First-principles data

When the oxidative addition Mo(C6H6)(CO)2(g) + SiH4(g) → MoH(C6H6)(SiH3)(CO)2(g) is calculated with ωB97X-D3(BJ) (remark: the bond is only partly broken in the product), the entropy of reaction at 298 K and 1 bar is -146.7 J/(mol K) and the vibrational zero-point term in ΔrH is 8.7 kJ mol⁻¹. We ran RPBE on r2SCAN+rVV10 geometries on one Cd atom on defect-free freestanding single-layer 1T-HfSe2 (remark: the same calculation in r2SCAN+rVV10 missed its lab check) and found that its E_sheet + E_free atom − E_sheet+atom at the most stable site is -0.16 eV. When the H-elimination step cyclo[CH2CH2CH2CH2CHCH]* → cyclo[CH2CH2CH2CHCHCH]* + H* on an Mo(321) slab is calculated with r2SCAN+rVV10//rev-vdW-DF2 (remark: the same calculation in rev-vdW-DF2 missed its lab check), the activation energy from the adsorbed reactant is 0.32 eV and the transition-state energy referenced to the vapour-phase reactant is -1.89 eV. When the tetragonal P42/nmc phase of ZrO2 with Si on 3.12% of the cation sublattice and charge-uncompensated vacancies on 3.12% of the O sublattice (stress-free, one quasi-random Zr31SiO62 cell) is calculated with r²SCAN (remark: not checked against measurements), the short lattice constant of the pseudocubic cell is 5.080 angstrom, the middle pseudocubic lattice parameter is 5.081 angstrom and the maximum pseudocubic lattice parameter is 5.194 angstrom. We ran rev-vdW-DF2 on the conversion of adsorbed NH3 and adsorbed fluorine into adsorbed NH2 and adsorbed HF on Rh(211) and found that its r(N···H) of the scissile bond in the transition structure is 1.65 angstrom, its length of the forming H-F bond in the transition state is 1.01 angstrom, its ν‡ (magnitude of the imaginary frequency, fixed slab) is 207 cm^-1, its q_Bader(ads) at the TS is -0.40 e and its zero-point energy contribution to the forward activation barrier is -0.09 eV. We ran scalar-relativistic r2SCAN on the hydrogen–lutetium neutral-atom pair in isolation (lowest electronic state found, positive if the Lu end is positive) and found that its electric dipole moment μ(r = 0.07 Å) is 0.15 D, its electric dipole moment μ(r = 0.1 Å) is 0.10 D, its electric dipole moment μ(r = 0.125 Å) is 0.14 D, its electric dipole moment μ(r = 0.15 Å) is 0.16 D, its electric dipole moment μ(r = 0.2 Å) is 0.17 D and its electric dipole moment μ(r = 0.25 Å) is 0.17 D. When Te-doped t-Hf0.5Zr0.5O2 (P42/nmc, 12.5% Te on cation sites) (stress-free, one quasi-random Hf14Zr14Te4O64 cell) is calculated with LDA (remark: the same calculation in r2SCAN+rVV10 missed its lab check; the tetragonal cell is distorted, and is tetragonal only on average), the energy relative to the polar orthorhombic Pca2_1 phase is 52.2 meV per formula unit. We ran optB88-vdW//rev-vdW-DF2 on *SiH3N(CH3)2 → *SiH2N(CH3)2 + *H on t-MoSi2(112) (tetragonal phase, Si-terminated) (remark: the same calculation in rev-vdW-DF2 missed its lab check; the saddle has no imaginary mode on a rigid slab) and found that its activation energy from the adsorbed reactant is 0.47 eV and its transition-state energy referenced to the vapour-phase reactant is -0.84 eV.